First-principles data

When CsAlBr$_{4}$ (Pnma) is calculated with r2SCAN and r2SCAN+rVV10 (remark: has imaginary modes), the ε$_{∞}$ is 2.76, the real part of the refractive index is 1.66, the birefringence magnitude is 0.006, the reflectance in the transparent region below the gap is 0.062, the optical polarizability is 19.3 Å³ per formula unit and the max. polar LO freq. is 438 cm-1.